Simulation summary

In experiments on Pb (Fm-3m), the work function is 4.14 eV (photoelectric). LDA predicts that the (0001) face of hcp Pb (14.6 Å thick layer) has a work function of 4.1 eV.
r2SCAN gives the (001) surface of WIrO4 (P21/c) (7.8 Å film) a work function of 4.9 eV.
LDA predicts that the (0 0 1) face of E-phase TiNiSi (10.4 Å thick layer) has a work function of 4.0 eV.
WC predicts that the (1 0 0) face of WTiO$_4$ (tungsten titanium oxide) (I$\bar{4}$m2, no. 119) (5.8 Å thick layer) has a work function of 4.0 eV.
WC predicts that the (001) surface of CaAg (Cmcm) (9.4 Å film) has a work function of 3.2 eV.
PBEsol gives the (001) surface of CaBi2 (Cmcm) (9.1 Å film) a work function of 3.6 eV.
PBE predicts that the (1 0 0) face of NaMnP (sodium manganese phosphide) (P4/nmm, no. 129) (9.4 Å thick layer) has a work function of 3.1 eV.
PBE gives the (1 1 0) face of MoNi intermetallic (P4/mmm, no. 123) (7.4 Å thick layer) a work function of 4.0 eV.
PBE gives a (0001) thin film of ordered In$_{0.25}$Al$_{0.75}$ (with a thickness of about 8 Å) a work function of 3.9 eV.
PBE gives the (1 1 0) face of CaGa$_2$C$_2$ (calcium gallium carbide) (P2/m, no. 10) (10.2 Å thick layer) a work function of 3.3 eV.
Experiment gives Ga0.75Al0.25N (alloy, P63mc) a work function of 2.9 eV (film, (000-1) face, Si-doped n-type, N-polarity, 20 nm strained on GaN, cleaned surface, UPS). PBE predicts that the (0 1 0) face of ordered Ga$_{0.75}$Al$_{0.25}$N (C2/m, no. 12) (6.0 Å thick layer) (remark: doubtful) has a work function of 4.8 eV.
PBEsol gives the (11$\bar{2}$0) face of KNbS$_2$ (potassium niobium sulfide) (P6$_3$/mmc, no. 194) (3.4 Å thick layer) a work function of 3.3 eV.
PBEsol gives the (1 1 0) face of MnCoPdNi intermetallic (Pmm2, no. 25) (8.5 Å thick layer) a work function of 4.8 eV.
PBEsol predicts that the (0 0 1) face of B20 RhGe (P2$_1$3, no. 198) (12.1 Å thick layer) has a work function of 4.6 eV.
BLYP gives the (0 0 1) face of B20 MnSi (P2$_1$3, no. 198) (8.9 Å thick layer) a work function of 3.7 eV.
PBEsol predicts that the (10$\bar{1}$0) face of α-Ta$_2$C (P$\bar{3}$m1, no. 164) (10.7 Å thick layer) has a work function of 3.7 eV.